Compound & Space group & Case & Method & Formation energy [eV] \\
\hline
YbCuAl2 & C2/m & point defect v_Al^{0}, 36-atom cell, μ_i = μ_i(pure element) & DFT-PBEsol & 1.78 \\
AgSnBi & R-3m & neutral Ag-on-Sn antisite, 24-atom cell, from the pure elements & DFT (r2SCAN) & 0.36 \\